Simulation summary

crystal & symmetry & system & theory & result \\
\hline
As1 Au1 C2 Mn4 & P$\bar{6}$m2 & titanium-for-manganese substitution (site 1 of 2), 1 out of 16 & DFT (PBEsol) & D(E) averaged from about 0.4 eV below to about 0.4 eV above E$_F$ 0.573 states/eV per atom; spin polarisation in the vicinity of the Fermi level -17.38 %; total spin magnetic moment of the cell 30.32 Bohr magnetons; largest on-site spin moment 2.178 Bohr magnetons \\
neptunium trihydride & P$\bar{3}$m1 & yttrium-for-neptunium substitution, 1 out of 12 & hybrid DFT (HSE06) & D(E) averaged from about 0.4 eV below to about 0.4 eV above E$_F$ 0.115 states/eV per atom; spin polarisation in the vicinity of the Fermi level -0.81 %; total spin magnetic moment of the cell 3.799 Bohr magnetons; largest on-site spin moment 2.990 Bohr magnetons \\
Ba1 Ni1 Si1 & Cmce & - & r2SCAN+rVV10 & D(E) averaged from about 0.4 eV below to about 0.4 eV above E$_F$ 0.642 states/eV per atom \\
C7 Nb3 Ta2 V2 & R3m & nitrogen-for-carbon substitution (site 5 of 7), x_N = 4.76% & DFT (r2SCAN) & D(E) averaged from about 0.4 eV below to about 0.4 eV above E$_F$ 0.418 states/eV per atom \\